First-principles data

Task: estimate the HSE06 hybrid DFT result for Mg₄SnGeO₈ (F4̄3m).
Answer: energy of mixing ΔE_mix (reference states: Mg₂GeO₄ and Mg₂SnO₄, both in space group Fd3̄m) 11.99 meV/atom